DFT results

We ran r2SCAN+rVV10 on C9H8MgN2O6 (space group Cc) and found that its hole effective mass at 10 degrees from the crystallographic c direction is 3.3 m₀ and its hole effective mass at 10° from the a* axis is 7.2 m₀.
When monoclinic KTlPb₂Cl₈ (space group P2/m, No. 10) is calculated with r2SCAN+rVV10, the electron effective mass m* is 1.30 m₀.